We ran PBE on AlNi12Ti3 (P-6m2, #187) and found that its largest local magnetic moment (spin contribution) is 0.000 μB. We ran LDA on MnHgTe2 (P-4m2, #115) (-0.75% equibiaxial strain in (001)) and found that its largest local magnetic moment (spin contribution) is 3.906 μB, its E(ε) − E(0) is 0.429 meV/atom and its half-trace of the in-plane stress tensor (compression negative) is -0.298 GPa. We ran PBEsol on manganese selenide (Cmcm, #63) and found that its largest local magnetic moment (spin contribution) is 3.931 μB. We ran PBE on NiCoMn2 (Pmmm, #47) (-1.2% equibiaxial strain in (010)) and found that its largest local magnetic moment (spin contribution) is 2.419 μB, its E(ε) − E(0) is 2.520 meV/atom and its half-trace of the in-plane stress tensor (compression negative) is -2.999 GPa. We ran PBE+U on Ca2Mn2CuO5 (Cmmm) and found that its largest local magnetic moment (spin contribution) is 4.380 μB. When FeBiSc2O6 (R3, #146) ((11-20) biaxial strain, ε∥ = +4.5%, ε⊥ = 0) is calculated with LDA, the largest local magnetic moment (spin contribution) is 4.054 μB. When Hf2ZrVO8 (Cmmm) (-3.6% biaxial strain in the (001) plane) is calculated with HSE06, the largest local magnetic moment (spin contribution) is 0.987 μB. When a sheet of CrSiTe3 is calculated with HSE06, the largest local magnetic moment (spin contribution) is 3.441 μB.